Simulation summary

compound  space group  theory  result
Sr2MgBiP  Cmc21  r2SCAN+rVV10  density of states effective mass for electrons 0.47 mₑ; conduction band effective density of states N<sub>c</sub> at 300 K 8.1e+18 per cm³; energy difference between the first and second conduction bands 1.16 eV; m<sub>h</sub>* 0.37 mₑ; hole DOS mass m<sub>dh</sub> 0.46 mₑ; valence band effective density of states N<sub>v</sub> at 300 K 7.9e+18 per cm³
Cs2WBr2F4  I4/mmm  r2SCAN+U+rVV10  density of states effective mass for electrons 16 mₑ; conduction band effective density of states N<sub>c</sub> at 300 K 1.6e+21 per cm³; energy separation to the next conduction band of the same spin 0.96 eV; m<sub>h</sub>* 5.8 mₑ; hole DOS mass m<sub>dh</sub> 9.0 mₑ; valence band effective density of states N<sub>v</sub> at 300 K 6.8e+20 per cm³
C<sub>28</sub>H<sub>26</sub>Cl<sub>6</sub>N<sub>4</sub>Pt  P-1, triclinic  r2SCAN+rVV10  density of states effective mass for electrons 13 mₑ; conduction band effective density of states N<sub>c</sub> at 300 K 1.2e+21 per cm³; energy difference between the first and second conduction bands 0.07 eV; m<sub>h</sub>* 9.9 mₑ; hole DOS mass m<sub>dh</sub> 7.3 mₑ; valence band effective density of states N<sub>v</sub> at 300 K 5e+20 per cm³
Pt<sub>2</sub>As<sub>2</sub>O<sub>7</sub>  Fd-3m, cubic  DFT (r2SCAN)  density of states effective mass for electrons 3.0 mₑ; conduction band effective density of states N<sub>c</sub> at 300 K 1.3e+20 per cm³; energy difference between the first and second conduction bands 0.00 eV; m<sub>h</sub>* 1.4 mₑ; hole DOS mass m<sub>dh</sub> 2.9 mₑ; valence band effective density of states N<sub>v</sub> at 300 K 1.2e+20 per cm³
HoZn3P3  P63/mmc  DFT (r2SCAN)  density of states effective mass for electrons 2.0 mₑ; conduction band effective density of states N<sub>c</sub> at 300 K 7.3e+19 per cm³; energy difference between the first and second conduction bands 0.00 eV; m<sub>h</sub>* 0.43 mₑ; hole DOS mass m<sub>dh</sub> 0.72 mₑ; valence band effective density of states N<sub>v</sub> at 300 K 1.5e+19 per cm³
K<sub>3</sub>H<sub>2</sub>I  P-3m1, trigonal  r2SCAN+rVV10  density of states effective mass for electrons 1.3 mₑ; conduction band effective density of states N<sub>c</sub> at 300 K 3.6e+19 per cm³; energy difference between the first and second conduction bands 1.11 eV; m<sub>h</sub>* 4.0 mₑ; hole DOS mass m<sub>dh</sub> 8.4 mₑ; valence band effective density of states N<sub>v</sub> at 300 K 6.1e+20 per cm³
NaCa<sub>2</sub>CrCl<sub>8</sub>  P2/m, monoclinic  r2SCAN+U+rVV10  density of states effective mass for electrons 9.5 mₑ; conduction band effective density of states N<sub>c</sub> at 300 K 7.4e+20 per cm³; energy separation to the next conduction band of the same spin 0.19 eV; m<sub>h</sub>* 11 mₑ; hole DOS mass m<sub>dh</sub> 10 mₑ; valence band effective density of states N<sub>v</sub> at 300 K 8.3e+20 per cm³
KCuPdS<sub>5</sub>  P2<sub>1</sub>/m, monoclinic  DFT (r2SCAN)  density of states effective mass for electrons 4.2 mₑ; conduction band effective density of states N<sub>c</sub> at 300 K 2.2e+20 per cm³; energy difference between the first and second conduction bands 0.00 eV; m<sub>h</sub>* 1.4 mₑ; hole DOS mass m<sub>dh</sub> 2.6 mₑ; valence band effective density of states N<sub>v</sub> at 300 K 1e+20 per cm³